First-principles data

When a sheet of Mo₂SeSTe₂ is calculated with GLLB-SC, the average electron effective mass is 0.64 m0.
We ran PBE+D3(BJ) on the point defect Cd$_{\mathrm{Pb}}^{×}$ in CdI$_{4}$Pb in #156 (24-atom cell, from the pure elements) and found that its E$_{form}$ is 0.24 eV.